Calculated properties

interstitial hydrogen near the interfaces of Si3N4 with the two polar faces of Al0.25Ga0.75N, 5.0 Å into the amorphous Si3N4 from interface 1, the metal face, (0001), of Al0.25Ga0.75N against Si3N4, bonded to 1 N at charge +1, bonded to 1 Si at charge -1 | TASK (remark: one site in one model; its depth differs with its charge; the same calculation in HSE06 missed its lab check) | transition level above valence band of Al0.25Ga0.75N (+1/-1) 2.71 eV
V_N near the Al2O3/Al0.25Ga0.75N(0001) interface, interface 2: N-polar Al0.25Ga0.75N(000-1) against Al2O3, site 6.1 Å into Al0.25Ga0.75N with 1 Al and 3 Ga neighbours | r²SCAN (remark: one site in one model; one charge is only metastable; the same calculation in HSE06 missed its lab check) | transition level above valence band of Al0.25Ga0.75N (0/-1) 2.97 eV